Ta₃PdN [Cmcm] by r2SCAN meta-GGA -> reflectance (450 nm) 54 %, reflectance (550 nm) 56 %, reflectance (633 nm) 55 %, reflectance (650 nm) 55 %
BaLaSe₂ [R-3m] by r²SCAN+rVV10 -> reflectance (450 nm) 10 %, reflectance (550 nm) 6 %, reflectance (633 nm) 13 %, reflectance (650 nm) 14 %
ZrNiP [P-6m2] by r2SCAN meta-GGA -> reflectance (450 nm) 44 %, reflectance (550 nm) 42 %, reflectance (633 nm) 42 %, reflectance (650 nm) 42 %
ScCu₃Zn₉ [C2/m] by r2SCAN meta-GGA -> reflectance (450 nm) 54 %, reflectance (550 nm) 55 %, reflectance (633 nm) 65 %, reflectance (650 nm) 67 %
MgRuSi₂ [Cmcm] by r2SCAN meta-GGA -> reflectance (450 nm) 46 %, reflectance (550 nm) 43 %, reflectance (633 nm) 44 %, reflectance (650 nm) 44 %
SrCa₂Pd₉ [R-3m] by r2SCAN meta-GGA -> reflectance (450 nm) 52 %, reflectance (550 nm) 59 %, reflectance (633 nm) 61 %, reflectance (650 nm) 61 %
Sr₂Pt₅Ge₄ [Fmmm] by r2SCAN meta-GGA -> reflectance (450 nm) 43 %, reflectance (550 nm) 48 %, reflectance (633 nm) 53 %, reflectance (650 nm) 53 %
LaZnBi₂ [P4/nmm] by r²SCAN+rVV10 -> reflectance (450 nm) 56 %, reflectance (550 nm) 58 %, reflectance (633 nm) 58 %, reflectance (650 nm) 57 %
Sc₆P₃SeS₂ [C2/m] by r2SCAN meta-GGA -> reflectance (450 nm) 31 %, reflectance (550 nm) 26 %, reflectance (633 nm) 22 %, reflectance (650 nm) 21 %
WNiRhIr [I-4m2] by r2SCAN meta-GGA -> reflectance (450 nm) 61 %, reflectance (550 nm) 56 %, reflectance (633 nm) 58 %, reflectance (650 nm) 58 %
SrCuAs₂ [Cmcm] by r2SCAN meta-GGA -> reflectance (450 nm) 35 %, reflectance (550 nm) 40 %, reflectance (633 nm) 49 %, reflectance (650 nm) 51 %
La₂AuAl [P4/mmm] by r2SCAN meta-GGA -> reflectance (450 nm) 60 %, reflectance (550 nm) 64 %, reflectance (633 nm) 62 %, reflectance (650 nm) 62 %
Hf₅Nb [P-62m] by r2SCAN meta-GGA -> reflectance (450 nm) 58 %, reflectance (550 nm) 61 %, reflectance (633 nm) 57 %, reflectance (650 nm) 57 %
Sr₂Pd₄InSb₃ [P-4m2] by r2SCAN meta-GGA -> reflectance (450 nm) 22 %, reflectance (550 nm) 58 %, reflectance (633 nm) 59 %, reflectance (650 nm) 59 %
CrCoPt₂ [I4/mmm] by r2SCAN meta-GGA -> reflectance (450 nm) 57 %, reflectance (550 nm) 63 %, reflectance (633 nm) 66 %, reflectance (650 nm) 67 %
Fe₁₅Rh [Pm-3m] by r2SCAN meta-GGA -> reflectance (450 nm) 50 %, reflectance (550 nm) 53 %, reflectance (633 nm) 54 %, reflectance (650 nm) 54 %
YPtAl₄ [Cmcm] by r2SCAN meta-GGA -> reflectance (450 nm) 58 %, reflectance (550 nm) 56 %, reflectance (633 nm) 60 %, reflectance (650 nm) 61 %
praseodymium tetraboride [P4/mbm] by r2SCAN meta-GGA -> reflectance (450 nm) 32 %, reflectance (550 nm) 31 %, reflectance (633 nm) 40 %, reflectance (650 nm) 41 %
LaRhPd₂Al₄ [R-3m] by r2SCAN meta-GGA -> reflectance (450 nm) 40 %, reflectance (550 nm) 49 %, reflectance (633 nm) 54 %, reflectance (650 nm) 55 %
Cr₃Ga [Fm-3m] by r2SCAN meta-GGA -> reflectance (450 nm) 50 %, reflectance (550 nm) 43 %, reflectance (633 nm) 45 %, reflectance (650 nm) 45 %
ScAg₈ [I4/mmm] by r2SCAN meta-GGA -> reflectance (450 nm) 66 %, reflectance (550 nm) 48 %, reflectance (633 nm) 66 %, reflectance (650 nm) 69 %
Ti2Ni9In [P4/mmm] by r2SCAN meta-GGA -> reflectance (450 nm) 63 %, reflectance (550 nm) 65 %, reflectance (633 nm) 69 %, reflectance (650 nm) 69 %
protactinium diphosphide [P4/nmm] by r2SCAN meta-GGA -> reflectance (450 nm) 56 %, reflectance (550 nm) 53 %, reflectance (633 nm) 51 %, reflectance (650 nm) 50 %
Sr2Au6Al3 [R-3c] by r2SCAN meta-GGA -> reflectance (450 nm) 52 %, reflectance (550 nm) 60 %, reflectance (633 nm) 62 %, reflectance (650 nm) 63 %
Cu₂Au₂Ga [C2/c] by r2SCAN meta-GGA -> reflectance (450 nm) 56 %, reflectance (550 nm) 69 %, reflectance (633 nm) 78 %, reflectance (650 nm) 79 %
Hf2PdZn6 [P-3m1] by r2SCAN meta-GGA -> reflectance (450 nm) 50 %, reflectance (550 nm) 55 %, reflectance (633 nm) 60 %, reflectance (650 nm) 61 %
Y₆Ru₂Cu [Immm] by r2SCAN meta-GGA -> reflectance (450 nm) 55 %, reflectance (550 nm) 56 %, reflectance (633 nm) 55 %, reflectance (650 nm) 55 %
LaYAg3 [Cmcm] by r2SCAN meta-GGA -> reflectance (450 nm) 48 %, reflectance (550 nm) 62 %, reflectance (633 nm) 63 %, reflectance (650 nm) 64 %
plutonium diselenide [P4/nmm] by r2SCAN meta-GGA -> reflectance (450 nm) 23 %, reflectance (550 nm) 37 %, reflectance (633 nm) 44 %, reflectance (650 nm) 46 %
Zr₂Ti [Cmcm] by r2SCAN meta-GGA -> reflectance (450 nm) 62 %, reflectance (550 nm) 61 %, reflectance (633 nm) 61 %, reflectance (650 nm) 60 %
Zr₂IrGe₂ [C2/m] by r2SCAN meta-GGA -> reflectance (450 nm) 49 %, reflectance (550 nm) 51 %, reflectance (633 nm) 51 %, reflectance (650 nm) 51 %
BaNi2In2 [P4/nmm] by r2SCAN meta-GGA -> reflectance (450 nm) 50 %, reflectance (550 nm) 58 %, reflectance (633 nm) 59 %, reflectance (650 nm) 60 %